First-principles data

sodium copper sulfide NaCuS (space group P63/mmc) by r²SCAN -> misfit strain for the best symmetry-preserving match to Si(111) 1.2 %, minimal coincident interface area (MCIA) with Si(111) at 2% tolerance 13 Å², misfit strain for the best simple symmetry-preserving match to Si(111) 1.2 %, lattice mismatch strain with Si(111) at the best simple match 1.2 %